DFT results

formula & case & method & remark & result \\
\hline
AlN, layered hexagonal, buckling suppressed by constraint, Y dopant on 33.3% of cation sites & in-plane lattice fixed to that of wurtzite (0001) at -3% biaxial strain, one Al32Y16N48 special quasirandom structure & HSE06 on r2SCAN+rVV10 geometries & this method missed its lab check & calculated VBM–CBM gap (counting any defect levels) 2.56 eV \\
coherent, periodic (111) multilayer of perovskite-phase SrZrO3 and BaZrO3 & alternating 2 and 2 cation layers, stress-free, space group P-1 & r2SCAN+rVV10 & not checked against measurements & calculated VBM–CBM gap 3.98 eV \\
rock-salt Al0.67Sc0.33N co-doped with 8.33 at.% Ca and 8.33 at.% Si (cation basis) & fully relaxed Al24Sc16Si4Ca4N48 supercell, one special quasi-random structure & r2SCAN+rVV10 & the same calculation in HSE06 missed its lab check & calculated VBM–CBM gap (counting any defect levels) 1.02 eV \\
ZrO2, tetragonal, S.G. P42/nmc, cation sites 6.25% Al and 6.25% Ta & on a (001) polar-phase template at -2% epitaxial strain, in its own energetically favored orientation, one Zr28Al2Ta2O64 quasirandom configuration & PBEsol & not checked against measurements & calculated VBM–CBM gap (counting any defect levels) 3.71 eV \\
Er-doped anatase TiO2 with 1 Er on the Ti sublattice and 1 H at interstitial sites per 16 f.u. & cell relaxed to zero stress, most favorable configuration found, in space group Pm & HSE06 on r2SCAN+rVV10 geometries & not checked against measurements; 4f levels left out & calculated VBM–CBM gap 3.73 eV \\
monoclinic P21/c phase of HfO2 with 3.12% of the O atoms removed for charge compensation and 12.5% of the cations replaced by Y, layer by layer, in adjacent cation planes normal to the b axis of the ferroelectric phase & Hf28Y4O62 cell at its equilibrium lattice parameters & HSE06 on r2SCAN+rVV10 geometries & not checked against measurements & calculated VBM–CBM gap (counting any defect levels) 5.15 eV \\
polar orthorhombic (Pca21) Hf0.5Zr0.5O2 with Sn on 6.25% of the cation sites & clamped to the polar phase's (111) plane at -2% biaxial strain, in its own lowest orientation, one quasi-random Hf15Zr15Sn2O64 cell & HSE06 on r2SCAN+rVV10 geometries & not checked against measurements & calculated VBM–CBM gap (counting any defect levels) 5.53 eV \\
antipolar orthorhombic (Pbca) HfO2 doped with 6.25 cat.% Y, charge-compensated by oxygen vacancies on 1.56% of the O sites & on a (111) polar-phase template at -3% epitaxial strain, in its own energetically favored orientation, one Hf30Y2O63 quasirandom configuration & HSE06 on r2SCAN+rVV10 geometries & not checked against measurements & calculated VBM–CBM gap (counting any defect levels) 5.48 eV \\
In-doped anatase TiO2 with 1 In on the Ti sublattice and 1 H at interstitial sites per 16 f.u. & cell relaxed to zero stress, most favorable configuration found, in space group Pm & PBEsol & not checked against measurements & calculated VBM–CBM gap 2.16 eV \\
La,Cl-codoped monoclinic Hf0.5Zr0.5O2 (P21/c) with La on 6.25% of cation sites and Cl on 3.12% of anion sites & fully relaxed Hf15Zr15La2O62Cl2 supercell, one special quasi-random structure & r2SCAN+rVV10 & not checked against measurements & calculated VBM–CBM gap (counting any defect levels) 4.19 eV \\
(Al_Mg)_2(Li_Mg)_2 in rock-salt MgO, 16-f.u. cell & space group P4/mmm, lowest-energy configuration sampled, fully relaxed at zero pressure & HSE06 on r2SCAN+rVV10 geometries & not checked against measurements & calculated VBM–CBM gap 6.99 eV \\
Pca21 HfO2 with N replacing 3.12% of the anions and F replacing 3.12% of the anions & mechanically free, Hf32O60N2F2 cell, homogeneous polarization reversal along the pathway through the tetragonal polymorph & HSE06 on r2SCAN+rVV10 geometries & the tetragonal structure is distorted & calculated VBM–CBM gap (at the transition state) 5.93 eV \\
a bilayer of WSSe (Se-W-S from the bottom) on WSSe (S-W-Se from the bottom) in AbA BcB stacking & at -2% biaxial strain, sites lettered from the bottom, anions in capitals & LDA & not checked against measurements & calculated VBM–CBM gap 1.43 eV \\
α-In2Se3-type monolayer of In2SeTe2 (Se-In-Te-In-Te from the bottom) & optimized from a polar initial structure, lower metal tetrahedrally and upper metal octahedrally coordinated & r2SCAN+rVV10 & not checked against measurements; rough, as the gap is nearly or fully closed; another form is lower than the polar one & calculated VBM–CBM gap 0.09 eV \\
monoclinic (P21/c) Hf0.5Zr0.5O2 with Sc on 6.25% of the cation sites and P on 6.25% of the cation sites & stress-free, one quasi-random Hf14Zr14Sc2P2O64 cell & HSE06 on r2SCAN+rVV10 geometries & not checked against measurements & calculated VBM–CBM gap (counting any defect levels) 5.37 eV \\
single-layer ZrS2 stacked on polar single-layer CuBiP2S6 & √3×√3-on-1×1 heterostructure, rotation angle θ = 30°, misfit strain in the polar layer, which is polarized away from the ZrS2 on its Cu-free side & rev-vdW-DF2 & not checked against measurements & calculated VBM–CBM gap 0.98 eV \\